Computed values

Crystal  Case  Method  Remark  Result
the reaction SiHCl3* → SiHCl2* + Cl* on Si-terminated PtSi(011) (axes b < a < c) precovered with 15.8 Si per nm²  1.58 nm² cell  harmonic transition-state theory on rev-vdW-DF2  this method missed its lab check on clean surfaces' barriers; the surface itself rearranges; the layer rearranges into a lower form than its reference; the layer rearranges into a higher form than its reference, and a lower one may exist; the search may have missed a lower arrangement of the layer; the saddle is mainly another motion than the bond's breaking  log10 of the backward rate constant in s⁻¹ (300 °C, per site at unit coverages) -2.0
the reaction Cu(Cp)* → Cu(cyclo[CCHCHCHCH])* + H* on Cu(111)  -  harmonic transition-state theory on optB88-vdW//rev-vdW-DF2  the same calculation in rev-vdW-DF2 missed its lab check on barriers; an adsorbate's ring lies on the surface, and has nearly left its metal  log10 of the backward rate constant in s⁻¹ (300 °C, per site at unit coverages) 6.2
reaction AlH(CH3)2* → Al(CH3)2* + H* on Al-terminated γ-TiAl(110) precovered with 8.8 Cl per nm²  lateral cell area: 1.37 nm²  harmonic transition-state theory on optB88-vdW//rev-vdW-DF2  the same calculation in rev-vdW-DF2 missed its lab check on clean surfaces' barriers; the surface itself rearranges; the layer rearranges into a lower form than its reference; an adsorbed state may be short-lived; the layer has a lower arrangement that the search missed; counts from the reactant's rearranged layer; the top may be too high, as its layer is in a higher form than the reactant's; the search may have missed a lower arrangement of the layer; may include a further rebuilding of the surface; the layer is metastable  log10 of the backward rate constant in s⁻¹ (300 °C, per site at unit coverages) 6.9
reaction SiH3Cl* → SiH3* + Cl* on Si-terminated tetragonal MoSi2(112) precovered with 4.0 N(CH3)2 per nm²  lateral cell area: 1.24 nm²  harmonic transition-state theory on rev-vdW-DF2  this method missed its lab check on clean surfaces' barriers; an adsorbed state may be short-lived; the barrier may be too low, as DFT didn't follow the whole path  log10 of the backward rate constant in s⁻¹ (300 °C, per site at unit coverages) -4.3
the reaction N2H4* → 2 NH2* on Ir(111) precovered with 1.9 hfac per nm²  1.61 nm² cell, hfac: hexafluoroacetylacetonate  harmonic transition-state theory on optB88-vdW//rev-vdW-DF2  the same calculation in rev-vdW-DF2 missed its lab check on clean surfaces' barriers; the layer rearranges into a higher form than its reference, and a lower one may exist; the barrier may be too low, as DFT didn't follow the whole path  log10 of the backward rate constant in s⁻¹ (300 °C, per site at unit coverages) 4.0
reaction Mo(C6H6)(CO)3* + O* → Mo(cyclo[CCHCHCHCHCH])(CO)3* + OH* on Mo(110)  -  harmonic transition-state theory on rev-vdW-DF2  this method missed its lab check on barriers; an adsorbate's ring lies on the surface, and has nearly left its metal  log10 of the backward rate constant in s⁻¹ (300 °C, per site at unit coverages) 0.5
reaction Ru(tmm)(CO)3* → Ru(CO)3* + tmm* on Al/Ru-terminated RuAl(110)  tmm: trimethylenemethane  harmonic transition-state theory on r²SCAN+rVV10//rev-vdW-DF2  the same calculation in rev-vdW-DF2 missed its lab check on barriers; DFT didn't follow the whole path; the slab's lower magnetic state isn't used  log10 of the backward rate constant in s⁻¹ (300 °C, per site at unit coverages) 0.1; log10 of the reaction probability per collision from the gas (300 °C) 0.0
reaction Rh(C2H4)2(Cp)* + O* → Rh(C2H4)2* + cyclo[CH(O)CHCHCHCH]* on Rh(100)  -  harmonic transition-state theory on rev-vdW-DF2  this method missed its lab check on barriers; the saddle is only one stage's, and another may be higher; DFT didn't follow the whole path  log10 of the backward rate constant in s⁻¹ (300 °C, per site at unit coverages) -1.7
loss of the acetylacetonate ligand from Al(acac)Cl2* giving AlCl2* + acac* on Al-terminated NiAl(100)  acac: acetylacetonate  harmonic transition-state theory on RPBE//rev-vdW-DF2  DFT didn't follow the whole path  log10 of the backward rate constant in s⁻¹ (300 °C, per site at unit coverages) 10.6; log10 of the reaction probability per collision from the gas (300 °C) 0.0
SiH3Cl* dissociation into SiH2Cl* and H* on the Si-terminated (112) surface of tetragonal WSi2 with 12.9 preadsorbed O atoms per nm²  lateral cell area: 1.24 nm²  harmonic transition-state theory on r²SCAN+rVV10//rev-vdW-DF2  the same calculation in rev-vdW-DF2 missed its lab check on clean surfaces' barriers; the surface itself rearranges; may include a further rebuilding of the surface  log10 of the backward rate constant in s⁻¹ (300 °C, per site at unit coverages) -0.1; log10 of the reaction probability per collision from the gas (300 °C, if the layer doesn't block it) -9.6
dissociation of adsorbed Si3H8 into adsorbed SiH3SiH2 and SiH3 on Si-terminated Mo3Si(110) with 14.8 preadsorbed F atoms per nm²  lateral cell area: 1.35 nm²  harmonic transition-state theory on optB88-vdW//rev-vdW-DF2  the same calculation in rev-vdW-DF2 missed its lab check on clean surfaces' barriers; the surface itself rearranges; the layer rearranges into a higher form than its reference, and a lower one may exist; the layer rearranges into a lower form than its reference; the layer has a lower arrangement that the search missed; counts from the reactant's rearranged layer; the top may be too high, as its layer is in a higher form than the reactant's; may include a further rebuilding of the surface; the barrier may be too low, as DFT didn't follow the whole path; an earlier saddle may be higher  log10 of the backward rate constant in s⁻¹ (300 °C, per site at unit coverages) -14.3
reaction Hf(NH2)(Cp)* + H* → Hf(NH2)* + CpH* on Hf/N-terminated HfN(100)  -  harmonic transition-state theory on r²SCAN+rVV10//rev-vdW-DF2  the same calculation in rev-vdW-DF2 missed its lab check on barriers; close to its periodic image, so may depend on the cell's size; only an estimate, as no saddle converged  log10 of the backward rate constant in s⁻¹ (300 °C, per site at unit coverages) 9.5
the reaction AlH(CH3)2* → AlH(CH3)* + CH3* on Al/Rh-terminated RhAl(110) precovered with 15.8 Al per nm²  1.01 nm² cell  harmonic transition-state theory on r²SCAN+rVV10//rev-vdW-DF2  the same calculation in rev-vdW-DF2 missed its lab check on clean surfaces' barriers; the surface itself rearranges; an adsorbed state may be short-lived  log10 of the backward rate constant in s⁻¹ (300 °C, per site at unit coverages) 10.9
the reaction SiH4* + Cl* → SiH3* + HCl* on Ni/Si-terminated NiSi(111) precovered with 6.9 Cl per nm²  1.16 nm² cell  harmonic transition-state theory on r²SCAN+rVV10//rev-vdW-DF2  the same calculation in rev-vdW-DF2 missed its lab check on clean surfaces' barriers; the surface itself rearranges; DFT didn't follow the whole path  log10 of the backward rate constant in s⁻¹ (300 °C, per site at unit coverages) 1.2
the reaction TaCp(CO)2* → Ta(CO)2* + (Cp)* on N-terminated ε-TaN(10-11)  -  harmonic transition-state theory on rev-vdW-DF2  this method missed its lab check on barriers; a much lower path may exist  log10 of the backward rate constant in s⁻¹ (300 °C, per site at unit coverages) 4.0
splitting of surface-bound AlH(CH3)2 into adsorbed Al(CH3)2 and one hydrogen adatom on the aluminum-terminated (110) face of Al3Ta precovered with 17.9 tantalum atoms per square nanometer  lateral cell area: 1.4 nm²  harmonic transition-state theory on optB88-vdW//rev-vdW-DF2  the same calculation in rev-vdW-DF2 missed its lab check on clean surfaces' barriers  log10 of the backward rate constant in s⁻¹ (300 °C, per site at unit coverages) 7.8; log10 of the reaction probability per collision from the gas (300 °C) 0.0
reaction Ru(C2H4)Cp(CO)2* → RuCp(CO)2* + C2H4* on Ru(0001)  -  harmonic transition-state theory on r²SCAN+rVV10//rev-vdW-DF2  the same calculation in rev-vdW-DF2 missed its lab check on barriers; the path may rise further; only an estimate, as no saddle converged  log10 of the backward rate constant in s⁻¹ (300 °C, per site at unit coverages) 6.3
surface reaction CCHC* → CHC* + C* on HfSi(210) terminated by silicon (axes b < c < a)  -  harmonic transition-state theory on r²SCAN+rVV10//rev-vdW-DF2  the same calculation in rev-vdW-DF2 missed its lab check on barriers; the surface itself rearranges  log10 of the backward rate constant in s⁻¹ (300 °C, per site at unit coverages) 2.7
the reaction SiH4* + Cl* → SiH3* + HCl* on Si-terminated TaSi2(10-12) precovered with 9.2 Cl per nm²  1.53 nm² cell  harmonic transition-state theory on rev-vdW-DF2  this method missed its lab check on clean surfaces' barriers; the surface itself rearranges; the layer rearranges into a higher form than its reference, and a lower one may exist; the layer has a lower arrangement that the search missed; the barrier may be too high, as the path starts above the reactants' lowest state; may include a further rebuilding of the surface; the layer is metastable; only an estimate, as no saddle converged  log10 of the backward rate constant in s⁻¹ (300 °C, per site at unit coverages) -12.7
NiCl2* → NiCl* + Cl* step on Ni-terminated δ-Ni2Si(100), indexed with b < a < c, at an Si precoverage of 13.4 nm⁻²  lateral cell area: 1.05 nm²  harmonic transition-state theory on RPBE//rev-vdW-DF2  the surface itself rearranges; the saddle is mainly another motion than the bond's breaking  log10 of the backward rate constant in s⁻¹ (300 °C, per site at unit coverages) 3.2
Ir(PF3)* → Ir* + PF3* on the Si-terminated IrSi(011) surface (b < a < c setting) with 16.5 Si nm⁻² preadsorbed  lateral cell area: 1.57 nm²  harmonic transition-state theory on r²SCAN+rVV10//rev-vdW-DF2  the same calculation in rev-vdW-DF2 missed its lab check on clean surfaces' barriers; the surface itself rearranges; only an estimate, as no saddle converged  log10 of the backward rate constant in s⁻¹ (300 °C, per site at unit coverages) 9.2
loss of one F atom from adsorbed SiH3F to the Co/Si-terminated CoSi2(110) surface, leaving SiH3* and F*  -  harmonic transition-state theory on r²SCAN+rVV10//rev-vdW-DF2  the same calculation in rev-vdW-DF2 missed its lab check on barriers; it probably has a faster way to split; only an estimate, as no saddle converged; a reactant or product has no intact minimum  log10 of the backward rate constant in s⁻¹ (300 °C, per site at unit coverages) 3.9
reaction Ti(CH3)Cp2* → Ti(CH3)(Cp)* + (Cp)* on Si/Ti-terminated Ti5Si3(0001)  -  harmonic transition-state theory on rev-vdW-DF2  this method missed its lab check on barriers; the program warned about an electronic state; an earlier saddle may be higher  log10 of the backward rate constant in s⁻¹ (300 °C, per site at unit coverages) 4.4
ZrCl2* + H* → ZrCl* + HCl* on Al-terminated D0₂₃-ZrAl3(110)  -  harmonic transition-state theory on RPBE//rev-vdW-DF2  -  log10 of the backward rate constant in s⁻¹ (300 °C, per site at unit coverages) 11.4